Calculated properties

At the r2SCAN meta-GGA level, orthorhombic magnesium orthogermanate (space group Cmc21) shows a heat of formation of -2.51 eV per atom. According to r2SCAN meta-GGA, HfSc3Ge4Sb4 (space group I4mm) has a heat of formation of -0.54 eV per atom.